Crystal, Symmetry, System, Theory, Remark, Result
Sn3PbSe2Te2, "Fmm2, orthorhombic", -, HSE, doubtful: it includes the strain energy of another functional's geometry, energy of mixing from Pb2SeTe and Sn2SeTe in the Pmm2 structure -5.667 meV/atom
MnCoSn4, -, "(100)-oriented film, about 10 Å thick, with Pb for the outermost Sn", r²SCAN, doubtful, work function 3.8 eV
SrAgO2, P4/mmm, "Cu substituting for Ag, 1 in 8", PBEsol+DMFT, -, largest lasting moment of a d shell in the paramagnet 0.009 μB; largest instantaneous moment of a d shell 0.368 μB
Al2SbBi, I-42d, "(110) surface, 8.8 Å film", HSE, -, electron affinity 3.8 eV
ScCu5, "F-43m, cubic", "titanium dopant on a scandium site (TiSc), 1 in 4", HSE, -, substitution energy 1.1 eV
SrPbO2, "P4/mmm, tetragonal", -, RPA@r2SCAN, -, energy of mixing from SrO and PbO in the Fm-3m structure -42.70 meV/atom
ScZnSn, "Pnma, orthorhombic", "neutral zinc vacancy (VZn), 24-atom cell", r2SCAN+SOC, -, density of states within about 0.4 eV of the Fermi level 0.495 states/eV per atom
HfNb2Se6, C2/m, -, r2SCAN+D3(BJ), -, lattice constant a 13.82 Å; lattice constant b 3.570 Å; lattice constant c 8.800 Å; density 6.760 g/cm³; mean distance to the nearest neighbour 2.602 Å; β of the conventional cell 108.5 °
RuRh3, "Pm-3m, cubic", -, GGA-PBEsol, -, energy of formation 0.0 eV/atom
BaZn2Si2(100) surface, "I4/mmm, tetragonal", 8.9 Å film, DFT-LDA, -, density of states within about 0.2 eV of the Fermi level 0.265 states/eV per atom
Y4ZnC2Bi, P-6m2, "(11-20) surface, 9.1 Å film", MACE-MPA-0 (machine-learned potential), -, surface energy 0.9 J/m2
Cs2UO4, I4/mmm, "(100) surface, 8.7 Å film", r²SCAN, -, surface energy 0.5 J/m2